Computed values

Compound  Space group  Case  Theory  Remark  Result
Cd3ZnO4  No. 65  neutral zinc vacancy (V_Zn), 32-atom supercell  DFT (LDA)  -  computed energy separation between the highest filled and lowest empty states 0.000 eV
Ti4CdAg  No. 59  -  DFT (r2SCAN)  -  cell parameter a 2.875 angstrom; unit-cell parameter b 12.83 angstrom; unit-cell parameter c 5.726 angstrom; mass per unit volume 6.472 g/cm³; ⟨dNN⟩ 2.816 angstrom; mean separation ⟨d⟩ between silver and its 12 closest neighbors 2.973 angstrom
Cd2HgSe3  No. 8  neutral copper interstitial (Cu_i), 30-atom supercell, elemental reference states  r²SCAN+SOC  doubtful: it includes the strain energy of another functional's geometry  defect formation enthalpy ΔHf 1.56 eV
CsLiZrF6  No. 149  neutral lithium interstitial (Li_i), 27-atom supercell, elemental reference states  DFT (PBEsol)  -  defect formation enthalpy ΔHf 0.68 eV
Ba3CrN3  No. 176  (0001) surface, 13.5 Å thick film  OFR2  -  work function 2.25 eV
CaCu2Al3  P6/mmm  -  SCAN  doubtful  DOS near EF (about ±0.4 eV) 0.299 states/eV per atom
CoCu  No. 166  -  DFT (LDA)  -  DOS near EF (about ±0.2 eV) 0.569 states/eV per atom; average Fermi velocity 4.746 10⁵ m/s; degree of spin polarisation around EF -45.85 %; max. atomic spin moment ms 1.630 μB
Ti4MnSe8  R-3m  -  AM05  -  DOS near EF (about ±0.4 eV) 0.547 states/eV per atom; degree of spin polarisation around EF 1.74 %; max. atomic spin moment ms 3.966 μB